Computed values

* thermal ALD of Mo on Mo(110) from MoH2(EtCp)2, then NH3, then H2, doses: 10 Pa for 2 s then 100 Pa for 10 s then 100 Pa for 10 s, with 5 s purges: a mean-field microkinetic model on rev-vdW-DF2 (worse than guessing on published processes) (remark: this model missed its lab check; the precursor already loosens a ligand as it lands; the model has no sink for the precursor's carbon, so any that stays limits growth; no growth of Mo, with solid MoC favoured; that may be false, as this functional puts deposition too far uphill) net Mo growth per cycle (100 °C) 0.00 atoms/nm², net Mo growth per cycle (200 °C) 0.00 atoms/nm², net Mo growth per cycle (400 °C) 0.0063 atoms/nm²